## non-crystalline SiO₂ with 4.1 surface OH groups per square nanometer, dichlorobis(cyclopentadienyl)hafnium adsorbed on a full inhibitor layer of acetic acid (bound by AcOH + OH* → C2H3O2* + H2O; 3.4 per nm²), lateral cell area: 1.45 nm²
transition-state theory on HSE06-D3(BJ)//r2SCAN+rVV10 results
remark: not checked against measurements; one patch of a glass that a learned potential made; the slab has a lower form; with estimated vibrations
Arrhenius activation energy of molecular desorption (250 °C): 0.90 eV
log10 of the rate constant of molecular desorption in s⁻¹ (150 °C): 6.9
log10 of the rate constant of molecular desorption in s⁻¹ (250 °C): 8.9
log10 of the rate constant of molecular desorption in s⁻¹ (350 °C): 10.3